Computed values

Experiment gives In (I4/mmm) a work function of 4.1 eV (approximate). DFT-PBEsol gives the (001) bcc indium metal surface (9.5 Å thick film) a work function of 3.70 eV.
DFT (r2SCAN) predicts that a (0001)-oriented film of niobium disilicide (NbSi₂) (approximately 9 Å thick, with Mo on the outermost Nb sites) has a work function of 4.40 eV.